Calculated properties

Q: What does HSE06 on r2SCAN geometries give for an O atom (bonded to 2 Ga and 2 Zn; 2.91 Å from the defect) at an O vacancy (charge 0; the missing O was bonded to 1 Ga and 3 Zn; nearest metals Zn at 1.4 Å, Ga at 1.6 Å, Zn at 2.0 Å, Zn at 2.0 Å and Ga at 3.1 Å) in In-Ga-Zn oxide (amorphous, 1:3:2 metal atomic ratio) (remark: such values missed their lab check; a learned potential made the glass; the sign means little, as η is near 1)?
A: The NQCC C_Q for ¹⁷O is 2.65 MHz.

Task: estimate the PBE0-D3(BJ) result for the gas-phase reaction CuCp(C2H4) → CuCp + C2H4.
Answer: length of the Cu-C bond to the dissociating ligand before dissociation 1.980 angstrom, total Wiberg-Mayer bond order to the leaving ligand 0.81, net Bader charge on the leaving group in the reactant -0.07 e and electronic bond dissociation energy without fragment relaxation 212 kJ mol⁻¹